Computed values

| Crystal | Theory | Remark | Result |
|---|---|---|---|
| SrxPb1−xHfO3 (x = 0.5)/BaHfxGe1−xO3 (x = 0.75) heterojunction (substrate: BaHf0.75Ge0.25O3(001)) | a dielectric-dependent hybrid+SOC | this method failed a lab check: barrier for electrons | conduction band discontinuity ΔEc (positive if higher in BaHf0.75Ge0.25O3) 0.554 eV |
| film of tetragonal YSi2(101) on tetragonal NiF2(100) | r2SCAN+rVV10 with HSE06 band edges | this method failed a lab check: a barrier's change between two metals on one substrate | electron injection barrier 2.23 eV; hole injection barrier 3.76 eV |
| film of chalcopyrite CuInTe2(110) on cubic LuNiSb(110) | r2SCAN+rVV10 | - | work of separation per unit area 1.73 J/m^2; minimum atom–atom distance between film and substrate 2.59 Å; interfacial dipole energy 0.28 eV |
| amorphous SiO2/largely crystalline HfO2 with an oxide layer of 75% Al and 25% Ga | r2SCAN meta-GGA | a learned potential made the glass | threshold voltage shift 0.193 V; added thickness 1.978 Å; energy difference ΔE per cation relative to the parent oxide crystal 0.378 eV |
| graphite–1L-GaS interface | r2SCAN+rVV10 | - | work of separation without relaxation 0.285 J/m^2; monolayer–substrate separation 3.413 Å; contact work function 4.338 eV; vacuum level change (sheet-covered minus bare surface) 0.201 eV |
| HgxZn1−xTe (x = 0.5)/InxAl1−xSb (x = 0.4375) heterojunction (substrate: Hg0.5Zn0.5Te(110)) | HSE06+SOC | - | valence band discontinuity ΔEv (positive if higher in Hg0.5Zn0.5Te) -0.223 eV; computed energy gap of Hg0.5Zn0.5Te 0.709 eV; computed energy gap of In0.4375Al0.5625Sb 1.125 eV |
| film of rhombohedral BaSnF6(10-10) on cubic Sc4C3(100) | r2SCAN+rVV10 | - | work of separation per unit area 2.93 J/m^2; minimum atom–atom distance between film and substrate 1.98 Å; interfacial dipole energy 1.14 eV |
| MgS0.125Se0.8125Te0.0625/InP on InP(110) | HSE06+SOC | this method failed a lab check: barrier for electrons | conduction band discontinuity ΔEc (positive if higher in InP) -0.749 eV |
| amorphous Ta2O5 on Ge7Sn | r2SCAN with hybrid band edges | a learned potential made the glass; this method failed its lab check | conduction-band offset ΔEc (barrier for electrons) 1.907 eV; valence-band offset ΔEv (barrier for holes) 3.753 eV |
| Si0.875Sn0.125/Si0.5Ge0.5 on Si0.5Ge0.5(001) | HSE06+SOC | - | conduction band discontinuity ΔEc (positive if higher in Si0.5Ge0.5) 0.162 eV; valence band discontinuity ΔEv (positive if higher in Si0.875Sn0.125) -0.037 eV; computed energy gap of Si0.875Sn0.125 0.844 eV; computed energy gap of Si0.5Ge0.5 0.968 eV |
| Fm-3m ZrN(100) on P213 RuSi(100) | r2SCAN+rVV10 | - | minimum atom–atom distance between film and substrate 2.11 Å; interfacial dipole energy -2.55 eV |
| TiN(001) on MgO(110) (rock salt structure) | r2SCAN+rVV10 | this method failed a lab check: a work of adhesion's change between two substrates | interface separation energy 1.28 J/m^2; adhesion energy Wad (capped at twice the metal's surface energy) 1.28 J/m^2; wetting angle θ 106 deg |
| 1L-MoSTe/1L-PtSe2 | r2SCAN+rVV10 with HSE06 band edges | this method failed a lab check: barrier for holes | valence band discontinuity ΔEv (positive if higher in PtSe2) -0.906 eV |
| Pm-3m HoTl(100) on C2/m Ni3Sn4(001) | r2SCAN+rVV10 | - | work of separation per unit area 2.82 J/m^2; minimum atom–atom distance between film and substrate 2.47 Å; ΔΦ (HoTl relative to Ni3Sn4) -1.03 eV |
| KTaO3/La0.5Bi0.5ScO3 on PbSn0.5Ti0.5O3(001) | a dielectric-dependent hybrid+SOC | - | valence band discontinuity ΔEv (positive if higher in KTaO3) -0.914 eV; computed energy gap of KTaO3 3.742 eV; computed energy gap of La0.5Bi0.5ScO3 3.824 eV |
| largely disordered Y3Nb electrode on amorphous ZrO2, with 4.5 interfacial O atoms per nm² | r2SCAN with HSE06 band edges | a learned potential made the glass; doubtful | hole injection barrier 4.395 eV |
| W(110) coating on GaPO4(01−12) | r2SCAN+rVV10 | this method failed a lab check: a work of adhesion's change between two substrates | interface separation energy 1.82 J/m^2; adhesion energy Wad (capped at twice the metal's surface energy) 1.82 J/m^2; wetting angle θ 122 deg |
| film of hexagonal WC(10-11) on orthorhombic MgB4(100) | r2SCAN+rVV10 with HSE06 band edges | this method failed a lab check: a barrier's change between two metals on one substrate | electron injection barrier 0.75 eV; hole injection barrier -0.08 eV |
| Ta(110) on Li-ended LiAlO2(101) (γ-LiAlO2 structure) | r2SCAN+rVV10 with HSE06 band edges | - | electron injection barrier 1.59 eV |
| Mo(110) coating on LiGaO2(010) | r2SCAN+rVV10 with HSE06 band edges | the interface didn't stay intact | electron injection barrier 1.03 eV |
| amorphous Zr0.7Nb0.3O2.15 on top of GaN | r2SCAN with hybrid band edges | a learned potential made the glass; this method failed a lab check: barrier for electrons | conduction-band offset ΔEc (barrier for electrons) 0.844 eV |
| IrZr on amorphous ZrO2 | r2SCAN meta-GGA | a learned potential made the glass | electrode work function (WF) after interface cleavage 3.519 eV; ideal work of separation with unrelaxed surfaces 3.719 J/m^2 |
| β-AlxIn1−xGaO3 (x = 0.5)/β-Al0.5In0.25Ga1.25O3 heterojunction (substrate: β-Ga2O3(001)) | a dielectric-dependent hybrid+SOC | - | conduction band discontinuity ΔEc (positive if higher in β-Al0.5In0.25Ga1.25O3) 0.206 eV; computed energy gap of β-Al0.5In0.5GaO3 4.815 eV; computed energy gap of β-Al0.5In0.25Ga1.25O3 5.159 eV |
| Co3Ti electrode on amorphous ZrO2 | r2SCAN with HSE06 band edges | a learned potential made the glass; doubtful | hole injection barrier 3.819 eV |